## TiV2Si6 [C222, #21]
DFT (LDA) results
lowest ω_opt(Γ) (< 0 if imaginary): 141.4 cm-1

## Co4SiGe3 [R3, #146]
MACE-MPA-0 (machine-learned potential) results
lowest ω_opt(Γ) (< 0 if imaginary): 139.3 cm-1

## KScBiTaO6 [P4mm, #99]
PET-OMat-S (machine-learned potential) results
lowest ω_opt(Γ) (< 0 if imaginary): -212.4 cm-1

## CsTlCl2 [P-3m1]
PET-MAD-S 1.6 (machine-learned potential) results
lowest ω_opt(Γ) (< 0 if imaginary): 26.89 cm-1

## Cd2PbP2 [P-4m2]
DFT-PBE results
lowest ω_opt(Γ) (< 0 if imaginary): 43.42 cm-1

## K2AuAs [Cmcm, #63]
DFT-PBEsol results
lowest ω_opt(Γ) (< 0 if imaginary): 43.64 cm-1

## zincblende silicon carbide, +2% (111) biaxial strain
DFT-PBEsol results
lowest ω_opt(Γ) (< 0 if imaginary): 745.3 cm-1
mean high-frequency relative permittivity: 7.183
directionally averaged long-wavelength refractive index: 2.680
birefringence Δn (ne − no): -0.037
experimental value: unstrained SiC (3C, F-43m): electronic permittivity 6.52 (300 K); unstrained SiC (cubic, F-43m): refractive index 2.65 (at 589 nm); unstrained SiC (α (4H or 6H)): size of the birefringence 0.043 (single crystal, at 589 nm)

## tellurium-I
DFT (LDA) results
lowest ω_opt(Γ) (< 0 if imaginary): 81.25 cm-1

## CdZnO2 [P3m1, #156], -0.75% (0001) biaxial strain
DFT-PBEsol results
lowest ω_opt(Γ) (< 0 if imaginary): 61.73 cm-1

## Ge3Si11 [R3m, #160]
Tersoff (force field) results
lowest ω_opt(Γ) (< 0 if imaginary): 54.71 cm-1

## Ti2NbCN2 [P3m1, #156]
PET-OMAD-S (machine-learned potential) results
lowest ω_opt(Γ) (< 0 if imaginary): 154.2 cm-1

## RuWTi2O8 [Cm]
PET-MAD-S 1.6 (machine-learned potential) results
lowest ω_opt(Γ) (< 0 if imaginary): 78.36 cm-1